HMe-amd adsorbed on Cu(111), HMe-amd: N,N'-dimethylacetamidine by rev-vdW-DF2 -> minimum adsorbate–surface N–Cu distance 2.06 Å, r_max(C–N), adsorbate-internal bonds 1.46 Å, d_C–C of the adsorbed species 1.51 Å
NEt3 adsorbed on bare Cu2O(111), coverage 0.81 per nm², intact by r2SCAN+rVV10 -> shortest N-Cu bond length between adsorbate and surface 1.98 Å, largest adsorption-induced change in C-N bond length 0.040 Å, largest adsorption-induced change in C-H bond length -0.014 Å